Simulation summary

| Compound | Space group | Case | Theory | Specific surface energy [J/m^2] |
|---|---|---|---|---|
| Pb4GeTe5 | I4 | (110) surface, 14.2 Å film | r²SCAN+rVV10 | 0.41 |
| HfH2Se2 | C2/m | (110) surface, 13.2 Å film | r²SCAN | 0.39 |